DFT results

Calculations on AlBeLiS4Zn (I-4) (temperature: 300) with Boltzmann equation in PET-MAD, on a structure that the potential relaxed and DFT didn't yield a relative coherence contribution to the lattice thermal conductivity at 300 K (BTE, machine-learned potential) of 0.46 %, a four-phonon scattering rate normalized to the total rate for heat-carrying phonons at 300 K (BTE with MLP force constants) of 7.9 %, a κ-weighted median phonon MFP (MLIP, BTE, 300 K) of 218.1 nm, a MLIP lattice thermal conductivity in the a direction at 300 K from the phonon BTE of 18.25 W m-1 K-1, a κ_L along b at 300 K (BTE, MLIP) of 18.25 W m-1 K-1 and a lattice thermal conductivity κ_L in the c direction at 300 K from the phonon BTE with a machine learning interatomic potential of 16.25 W m-1 K-1.
Calculations on K4MgP14 (P1) with DFT (r2SCAN) yield a crystal density of 1.92 g cm⁻³, a formation energy ΔE_cp relative to the most competing phases of 36 meV per atom and an atomization energy per atom of 3.20 eV atom⁻¹.
Calculations on InLi5Se4 (Pbca) (temperature: 300) with Boltzmann equation in PET-MAD, on a structure that the potential relaxed and DFT didn't yield a relative coherence contribution to the lattice thermal conductivity at 300 K (BTE, machine-learned potential) of 13.03 %, a four-phonon scattering rate normalized to the total rate for heat-carrying phonons at 300 K (BTE with MLP force constants) of 7.9 %, a κ-weighted median phonon MFP (MLIP, BTE, 300 K) of 54.9 nm, a MLIP lattice thermal conductivity in the a direction at 300 K from the phonon BTE of 1.32 W m-1 K-1, a κ_L along b at 300 K (BTE, MLIP) of 1.69 W m-1 K-1 and a lattice thermal conductivity κ_L in the c direction at 300 K from the phonon BTE with a machine learning interatomic potential of 1.60 W m-1 K-1.
Calculations on Sr2Mn2BiSbH2 (P4mm) with hybrid DFT (HSE06) yield a formation energy of -0.68 eV atom⁻¹.
With DFT (r2SCAN), we obtain for NaScSi (P4/nmm) a crystal density of 2.03 g cm⁻³, a formation energy ΔE_cp relative to the most competing phases of 268 meV per atom and an atomization energy per atom of 3.57 eV atom⁻¹.
With r2SCAN+U, we obtain for Cs2CdCoO4 (I-4) a crystal density of 5.28 g cm⁻³ and a formation energy ΔE_cp relative to the most competing phases of 64 meV per atom.
With DFT (r2SCAN), we obtain for TiTa3W9Ru2 (I4mm) a volume per atom of 15.9 Å^3/atom.
With r2SCAN+rVV10, we obtain for a (1 1 0) slab of MgTe (F-43m) a specific surface energy of 0.47 J m-2.
Calculations on BrF24In4KP4 (I4) (gap: G0W0) with the Bethe-Salpeter equation (on r2SCAN's bands, from G0W0's gap) yield a theoretical first bright exciton energy (based on the G0W0 gap) of 5.51 eV.
Calculations on the (001) surface of KAl2GeAs (Pnma) with r2SCAN+rVV10 yield an IP of 3.04 eV.
Calculations on BF7S (P63mc) with r2SCAN+D3 yield a shear elastic modulus of 3 GPa and a Young's modulus E of 9 GPa.
With r2SCAN+rVV10, we obtain for a (1 0 1) slab of BeGeN2 (P-4m2) (remark: may be polar) a specific surface energy of 3.41 J m-2.